r2SCAN with spin–orbit coupling gives Ni₉CuZn₂ (P4/mmm, No. 123) a μ_orb of Cu (spins ∥ c) of 0.004 μB and a Cu orbital moment for magnetization along the a axis of 0.005 μB. r2SCAN+rVV10 predicts that InTa₃Se₆ (P6₃/mcm, No. 193) has a N_5s(E_F) of In in states/(eV·In atom) of 0.14, a N_5p(E_F) of In in states/(eV·In atom) of 0.089, a N_5d(E_F) of Ta in states/(eV·Ta atom) of 1.18 and a N_4p(E_F) of Se in states/(eV·Se atom) of 0.15. r2SCAN+rVV10 gives NaBa₂CeS₄ (P2/m, No. 10) a DOS effective mass m_d* of the conduction band of 0.47 m_0, a conduction band effective density of states N_c at 300 K of 8.2e+18 cm^-3, an energy separation to the next conduction band of the same spin of 0.72 eV, an energy offset to the CBM of the other spin channel of 0.10 eV, a valence band DOS mass of 18 m_0 and a valence-band effective DOS at 300 K of 1.8e+21 cm^-3. r²SCAN predicts that ScRhGa₃ (Pm3̄m, No. 221) has a formation energy of -0.73 eV/atom.